DFT results

orthorhombic Pt<sub>6</sub>ZnGa (Cmmm, #65) by PBEsol -> atomic volume 15 Å3/atom
tetragonal GaN (P4<sub>2</sub>/mnm, #136) by GW (G0W0@HSE06) -> theoretical minimum direct energy gap 3.575 eV; vs measured: GaN (wurtzite, P63mc): band gap = 3.42 eV
WC-type NbN (P-6m2, #187) by HSE06 -> heat of formation -1.3 eV per atom; vs measured: NbN (phase not stated): formation enthalpy = -1.22 eV/atom (298 K)
monoclinic La<sub>4</sub>Pt (P2/m, #10) by PET-OMat-S (machine-learned potential) (remark: without LO-TO splitting) -> highest optical phonon frequency at Γ 129 cm-1
trigonal MgHg<sub>3</sub>S<sub>4</sub> (P3m1, #156), sheared by +4.5% between the [1-100] and [0001] axes by PBEsol0 -> theoretical minimum direct energy gap 1.543 eV
FePtNi (I4mm), +2.4% biaxial strain in the (110) plane by PBEsol -> electronic DOS in a window of about ±0.2 eV centered on the Fermi energy 0.794 states/eV per atom, average v<sub>F</sub> 4.097 10⁵ m/s, spin polarisation of the electronic states near the Fermi level -46.25 %, largest atomic spin magnetic moment 2.828 Bohr magnetons, strain energy per atom 10.98 meV/atom, average in-plane stress (tensile positive) 5.573 GPa
tetragonal Ti<sub>2</sub>N<sub>2</sub>O (I4/mmm, #139) by vdW-DF3-opt1 -> elastic tensor component C<sub>33</sub> 253.3 GPa, elastic tensor component C<sub>44</sub> 27.67 GPa, Poisson's ratio (Voigt–Reuss–Hill average) 0.394
monoclinic BaOCl (C2/m, #12) by rev-vdW-DF2 -> theoretical minimum direct energy gap 2.628 eV
monoclinic CdHgZn<sub>2</sub>Se<sub>4</sub> (Cm, #8), -2% axial strain in the [100] direction by PBEsol -> theoretical minimum direct energy gap 0.310 eV
trigonal Sn<sub>2</sub>SiS<sub>2</sub>Se<sub>4</sub> (P3m1, #156), P = 3 GPa by HISS -> theoretical bandgap 1.1 eV
monoclinic VMoSb<sub>4</sub> (Cm, #8) by PET-OMAD-S (machine-learned potential) (remark: without LO-TO splitting) -> highest optical phonon frequency at Γ 276 cm-1
La4N2Te3 (C2/c) by optB88-vdW (remark: doubtful) -> reciprocal of the direction-averaged inverse hole effective mass 0.831 m0
tetragonal Cs<sub>2</sub>KRbSe<sub>2</sub> (P-4m2, #115) by PBEsol -> lowest q = 0 optical phonon frequency ν<sub>opt</sub> (minus sign if imaginary) 39.25 cm-1, one-third of the trace of the high-frequency dielectric tensor 3.538, zero-frequency electronic refractive index (directional average) 1.881, signed birefringence (n<sub>ε</sub> − n<sub>ω</sub>) 0.000
cubic TiW<sub>2</sub> (Fd-3m, #227) by MACE-MPA-0 (machine-learned potential) -> heat of formation 0.1 eV per atom
monoclinic CaLa<sub>2</sub>TiO<sub>6</sub> (C2/m, #12) by HSE06 -> atomic volume 14 Å3/atom
Se2S (C2), +1% biaxial strain in the (010) plane by r²SCAN+D3(BJ) (remark: doubtful: it relaxed to a cell whose proportions differ from the given one's by over 8%) -> atomic volume 27 Å3/atom
cubic ScZrRuRh (F-43m, #216) by AM05 -> atomic volume 17 Å3/atom
orthorhombic ZrSn<sub>2</sub> (Fddd, #70) by SCAN -> atomic volume 23 Å3/atom
InAl4AsPSb3 (Cm) by revTPSS (remark: doubtful) -> reciprocal of the direction-averaged inverse hole effective mass 0.208 m0
trigonal LaAl<sub>2</sub>Si<sub>2</sub> (P-3m1, #164), (0001)-plane biaxial strain: +2% by HSE06 (remark: without LO-TO splitting) -> highest optical phonon frequency at Γ 355 cm-1
trigonal Pd<sub>2</sub>In<sub>3</sub> (P-3m1, #164), (0001)-plane biaxial strain: -2.4% by optB86b-vdW (remark: doubtful: the k-mesh, or the interpolation on it, may be too coarse) -> strain energy per atom 12.56 meV/atom, average in-plane stress (tensile positive) -4.372 GPa
Ti3Ag (Pm-3n), -3% biaxial strain in the (001) plane by HISS -> theoretical bandgap 0.0 eV
tetragonal Sr<sub>2</sub>CuInO<sub>3</sub>Te (P4/nmm, #129) by HSE06 (remark: without LO-TO splitting) -> highest optical phonon frequency at Γ 626 cm-1
tetragonal TiPt<sub>2</sub> (I4/mmm, #139) by PET-OMat-S (machine-learned potential) (remark: doubtful: the cell is unstable against strain in DFT) -> elastic tensor component C<sub>44</sub> 75.54 GPa, Poisson's ratio (Voigt–Reuss–Hill average) 0.420
cubic Na<sub>4</sub>Br<sub>3</sub>F (Pm-3m, #221) by LDA (remark: doubtful: it includes the strain energy of another functional's geometry) -> NaF–NaBr mixing energy (Fm-3m endmembers as reference) 142.3 meV/atom
L11 PtAg (R-3m) by EAM (force field) -> lowest q = 0 optical phonon frequency ν<sub>opt</sub> (minus sign if imaginary) 76.22 cm-1
triclinic NaHHfF<sub>6</sub> (P1, #1) by PBEsol -> static relative permittivity 8
YPd2Al3 (P6/mmm) by BLYP -> heat of formation -0.9 eV per atom
monoclinic Sc<sub>6</sub>Sn<sub>2</sub>SiTe<sub>3</sub> (C2/m, #12), P = 1 GPa by HSE06 -> theoretical bandgap 0.0 eV
tetragonal BaFe<sub>2</sub>C<sub>2</sub> (I4/mmm, #139) by PET-OMat-S (machine-learned potential) (remark: without LO-TO splitting) -> highest optical phonon frequency at Γ 602 cm-1
Mg3Rh3In (R-3m) by r2SCAN -> a 8.805 angstrom, unit-cell parameter c 5.362 angstrom, ρ<sub>calc</sub> 6.869 g/cm^3, mean NN distance 2.683 angstrom
monoclinic ZrHf<sub>2</sub>TaN<sub>4</sub> (P2/m, #10) by SevenNet-0 (machine-learned potential) (remark: without LO-TO splitting) -> highest optical phonon frequency at Γ 478 cm-1